formula & space group & case & method & magnetic moment [μB/atom] \\
\hline
Sr2RuCuO6 & I4/m & (100) surface, 5.2 Å film & DFT (PBEsol) & 0.10 \\
intermetallic Co$_2$Ni$_3$Pd$_3$ & P2/m, #10 & - & DFT-LDA & 0.79 \\
intermetallic Ti$_4$VFe$_5$(1 0 1) slab & P4/mmm, #123 & 11.4 Å thick layer & DFT (PBEsol) & 0.04 \\
intermetallic Co$_2$AgCu & R$\bar{3}$m, #166 & - & DFT (PBEsol) & 0.83 \\
magnesium nickel nitride MgNiN & P4/mmm, #123 & (1 1 0) slab, 8.8 Å thick layer & r2SCAN meta-GGA & 0.26 \\
thallium nickel oxide TlNi$_3$O$_6$ & C2/m, #12 & (0 1 0) slab, 12.7 Å thick layer & HSE06 hybrid DFT & 0.10 \\
VSi2O6 & C2/c & - & HSE06 hybrid DFT & 0.11 \\
intermetallic Ti$_4$In$_3$ & - & (0001) slab, t$_{film}$ ≈ 12 Å, surface ∥ parent {0001}_hex, Mg replacing the outermost In & DFT (PBEsol) & 0.20 \\
LiCrGe$_2$O$_6$(0 0 1) slab & C2/c, #15 & 10.2 Å thick layer & HSE12 & 0.30 \\
MnRuRh2Ga2 & Cm & - & HSE06 hybrid DFT & 0.74 \\
intermetallic RhNiCu$_2$(11$\bar{2}$0) slab & R$\bar{3}$m, #166 & 3.9 Å thick layer & r2SCAN meta-GGA & 0.35 \\
intermetallic FeCo$_5$Al$_4$ & - & (110) slab, ~8 Å thick & vdW-DF2 & 0.48 \\
titanium zirconium molybdenum selenide Ti$_2$ZrMoSe$_8$ & C2/m, #12 & 2D form, 2L & rVV10 & 0.14 \\
manganese titanium sulfide Mn$_2$TiS$_4$ & Cm, #8 & (0 1 0) slab, 8.0 Å thick layer & HSE06 hybrid DFT & 1.08 \\
CsReCl6 & - & (11-20) film, about 14 Å thick (on the ordered crystal's own axes), with I for the outermost Cl & r2SCAN meta-GGA & 0.25 \\
barium manganese phosphide BaMnP & P4/nmm, #129 & (1 0 0) slab, 7.5 Å thick layer & HSE03 & 0.93 \\